DFT results

compound, symmetry, system, functional, result
CaF2, Fddd, -, r2SCAN, magnetic moment 0.00 μB/atom
Ge2TaO6, P21/c, -, r2SCAN, calculated smallest valence-to-conduction band separation at the same k-point 1.96 eV
L12 VPt3, -, -, LDA, modulus of rigidity (G) 130 GPa; Young's modulus 339 GPa
Ba3(AsO4)2, R-3m, -, r2SCANh, calculated electronic band gap 6.19 eV
BeGeW2Te6, P312, -, r2SCAN+rVV10, mass density 7.50 g/cm³; decomposition energy (negative if stable) 51 meV/atom; cohesion energy 4.10 eV/atom
AgBiS, Pnma, (101) surface, r2SCAN+rVV10, surface energy γ 0.43 J/m2
Lu6Mo2Fe9Al, P-3m1, -, r2SCAN, mean atomic volume 16.6 A^3/atom
Y5FeNi, Cc, -, r2SCAN, bulk elastic modulus 50 GPa